crystal  space group  case  functional  orientationally averaged lattice thermal conductivity κ_lat with grain-boundary scattering (d = 20 nm, T = 300 K, ML potential, BTE) [W/m-K]
Li2Ca7O8  P-3m1  temperature: 300, grain: 20  Boltzmann equation in PET-MAD, on a structure that the potential relaxed and DFT didn't  6.15
Ge₃SiO₈  Pmmm  temperature: 300, grain: 20  Boltzmann equation in PET-MAD, on a structure that the potential relaxed and DFT didn't  12.17
ZnSiN2  I-42d  temperature: 300, grain: 20  Boltzmann equation in PET-MAD, on a structure that the potential relaxed and DFT didn't  6.10
HfNF  F4̄3m  temperature: 300, grain: 20  Boltzmann equation in PET-MAD, on a structure that the potential relaxed and DFT didn't  5.07
Fe₄B₆O₁₃  I4̄3m  temperature: 300, grain: 20  Boltzmann equation in PET-OMat, on a structure that the potential relaxed and DFT didn't  4.39
ScSiO₂N  C2/m  temperature: 300, grain: 20  Boltzmann equation in PET-MAD, on a structure that the potential relaxed and DFT didn't  8.18
Mg₅SeS₄  R3m  temperature: 300, grain: 20  Boltzmann equation in PET-MAD, on a structure that the potential relaxed and DFT didn't  5.84
TaFeO₄  Cmmm  temperature: 300, grain: 20  Boltzmann equation in PET-OMat, on a structure that the potential relaxed and DFT didn't  6.05
Hf₂AlZn₂N₅  R3m  temperature: 300, grain: 20  Boltzmann equation in PET-OMat, on a structure that the potential relaxed and DFT didn't  4.93
Mg3FeO4  Pm-3m  temperature: 300, grain: 20  Boltzmann equation in PET-OMat, on a structure that the potential relaxed and DFT didn't  7.26